optB88-vdW//rev-vdW-DF2 gives OOH* on PF3-precovered Rh(111), 3.0 PF3 nm⁻² (1.01 nm² of surface per periodic cell) (remark: the same calculation in rev-vdW-DF2 missed its lab check on clean surfaces; an adsorbed state may be short-lived) a formation energy w.r.t. H2O(g) + H2(g) of 2.92 eV.
PBEsol on r2SCAN geometries gives a Be(Mo) center in Mo3Al [Pm-3n] (remark: not checked against measurements) a solution energy of Be relative to bulk Be and bulk Mo of 1.71 eV.
LAK on r2SCAN geometries predicts that a Zn atom (bonded to 5 O; 3.76 Å from the defect) at an O vacancy with one H 3.0 Å away (charge -1; as H on metal; the missing O was bonded to 1 Ga and 2 Zn; the metals nearest to the vacant site are Ga at 1.6 Å, Zn at 1.7 Å, Zn at 2.0 Å, Zn at 3.0 Å and Zn at 3.2 Å) in amorphous indium gallium zinc oxide with an atomic ratio of In:Ga:Zn = 5:1:3 (remark: such values missed their lab check; a learned potential made the glass; it may ionize in a larger cell; metals trap two of the electrons, and in HSE06 such forms are almost never as stable as charge +1) has a ⁶⁷Zn quadrupole coupling constant (C_Q) of 19.7 MHz.
r2SCAN on HSE06 geometries gives the O(i)–La(Al) pair in α-alumina (charge +2, spin 1, about C1 symmetry, nucleus: Al with 5 O at 1.78 to 2.02 Å, 2.26 Å from the atom with the most spin) (remark: the isotropic part lacks core polarization) an isotropic ²⁷Al HFCC of -8.14 MHz and a ²⁷Al anisotropic hyperfine constant b (A∥ = a + 2b) of 0.26 MHz.
r2SCAN with HSE06 band edges gives Bi on B's site in Al7BN8 [Cm] (an ordered alloy) (remark: a further charge may be stable) a maximum stable charge state of 2 e and a lower end of the stable charge-state range of -2 e.
DD-RSH-CAM predicts that a Re(Al) center in luzonite-type Ga3AlAs4 (alloy with an ordered atomic arrangement) (remark: spin-orbit coupling matters here, and is left out; less sure for a partly filled d or f shell) has a (+/0) charge transition level above the VBM of 0.41 eV, a (+/0) charge transition level below the CBM of 1.48 eV, a (0/-) charge transition level above the VBM of 1.70 eV and a (0/-) charge transition level below the CBM of 0.19 eV.
optB88-vdW//rev-vdW-DF2 predicts that the formation of Al(CH3)2* and Cl* from Al(CH3)2Cl* on the Al/Ni-terminated NiAl(110) slab with CO preadsorbed at a surface density of 8.5 nm⁻² (0.94 nm² of surface per periodic cell) (remark: the same calculation in rev-vdW-DF2 missed its lab check on clean surfaces' barriers; the saddle has no imaginary mode on a rigid slab; any barrier to entering the layer is left out) has a TS energy vs. gas-phase reactant of -0.42 eV.
r2SCAN ΔSCF on r2SCAN+rVV10 geometries gives a surface As atom (bonded to 3 Ga, and to F of the adsorbate; 0.4 Å below the adsorbate-free surface's top heavy atom) beside reacted XeF2 (split into Xe (with no bond to the surface), F (on Ga) and F (on As)) on clean GaAs(110) (surface concentration Γ = 0.74 nm⁻²) (remark: its lab check passed, but had no case like this; other products may be lower) an As 3d5/2 relative binding energy (substrate line set to zero) of 1.34 eV, an As 3d5/2 XPS shift due to initial-state effects, measured from the substrate's own peak of 1.04 eV and a screening component of the substrate-referenced arsenic 3d5/2 binding-energy shift of 0.30 eV.
RPBE + harmonic transition-state theory on rescaled rev-vdW-DF2 geometries and vibrations gives N penetration into Mo(100) (5.0 at./nm² of adsorbed N (4 per simulation cell), surface-to-subsurface migration of the weakest-bound atom between its most stable sites, final depth up to 2.15 Å, others as surface spectators) (remark: not checked against measurements) a rate constant at 200 °C expressed as log₁₀(k/s⁻¹) of -12.7, a rate constant at 300 °C expressed as log₁₀(k/s⁻¹) of -8.3 and a rate constant at 400 °C expressed as log₁₀(k/s⁻¹) of -5.2.
HSE06-D3(BJ)//r2SCAN+rVV10 with a ωB97M-V cluster correction gives the reaction Sn-O-H* + SiH3(NiPr2) → Sn-O-SiH3* + HNiPr2 (next cycle's ligand exchange; following O-H* + SnCl4 → O-SnCl3* + HCl and then O-SnCl3* + H2O → O-SnCl2(OH)* + HCl and then O-SnCl2(OH)* + H2O → O-SnCl(OH)2* + HCl and then O-SnCl(OH)2* + H2O → O-Sn(OH)3* + HCl; the grafted Sn is bonded to one O and one OH of the surface) on α-cristobalite SiO2(101) with 4.9 single silanols per nm² (1.63 nm² cell) (remark: not checked against measurements; the starting surface has a lower form) an E_ads before reaction (negative = bound) of -0.80 eV.
r2SCAN ΔSCF on r2SCAN+rVV10 geometries gives a Si atom (in Cl4H3N2Si2; bonded to N, Cl and Si, and to N of the surface) of the adsorbed product of the step N-Si(SiCl3)Cl2* + N2H4 → N-Si(SiCl3)Cl(NHNH2)* + HCl (earlier: Si2Cl6 binds at N-H and loses Cl as HCl; SiCl3 = trichlorosilyl) on β-Si3N4(0001) surface with 6.0 NH2 and 6.0 NH groups per nm² (surface concentration Γ = 0.67 nm⁻²) (remark: not checked against measurements; the product may have lower forms) a Si 2p3/2 XPS chemical shift referenced to the Si atom bonded to Si and 3 Cl in the free Si2Cl6 molecule of -3.19 eV, a Si 2p3/2 BE shift due to initial-state effects (ref. Si bound to 3 Cl and Si in Si2Cl6 vapour) of -2.34 eV and a Si 2p3/2 final-state shift vs. Si with 3 Cl and one Si as nearest neighbors in Si2Cl6 vapor of -0.85 eV.
r2SCAN ΔSCF predicts that a Hf atom (bonded to 6 O at 2.05 to 2.40 Å and 1 N at 2.09 Å; 2.1 Å from the defect's centre; 2.8 Å into the orthorhombic Hf0.5Zr0.5O2 from the electrode's outer plane that the polarization points towards) at an O vacancy (1.5 Å outside the electrode's outer plane that the polarization points towards) in a stack of o-phase Hf0.5Zr0.5O2 MIM stack (TiN(111) electrodes, O excess of 5.6 atoms nm⁻²) (remark: atoms' shifts narrowly missed their lab check; one small model of the interface; the oxide has a head-to-head domain wall; includes a wider rearrangement of the stack; atoms move off their sites; without the defect, a final state screened by an electron from the metal, up to 1 eV under the poorly screened one; a final state screened by an electron from the metal, up to 1 eV under the poorly screened one; the frozen core made Hf's shifts 21% too large in test molecules) has a Hf 4f chemical shift relative to the same atom in the absence of the defect of -0.52 eV.